Computed values

## fluorite-type purple plague
vdW-DF2 results
calculated band gap: 0.00 eV
measured: band gap 0 eV (a metal, no gap)